## monoclinic AuAgBa2Sb2 [Pc, #7]
r2SCAN+SOC results
remark: doubtful: it includes the strain energy of another functional's geometry
mixing enthalpy with respect to I41md BaAgSb and I41md BaAuSb: 2.343 meV atom⁻¹

## monoclinic AuAg3Ba4Sb4 [C2, #5]
r2SCAN+SOC results
remark: doubtful: it includes the strain energy of another functional's geometry
mixing enthalpy with respect to I41md BaAgSb and I41md BaAuSb: 1.722 meV atom⁻¹